As2GaIn, recoiling Ga atom, ZB with CuAu ordering, 4 As nearest neighbours, 144-atom cell, 0 K, PKA direction ~3° off [111], 5° off the nearest-neighbour bond, straight-line miss distance 0.2 Å at the As atom 2.5 Å ahead, single run at 13.1 eV by r2SCAN molecular dynamics -> number of vacant As sites left 0.00, number of vacant Ga sites left 0.00, number of vacant In sites left 0.00, number of atoms left out of place (interstitial, shifted or on another element's site) 2, number of atoms that took a like atom's site 1, final distance of the struck atom from its site 0.2 Å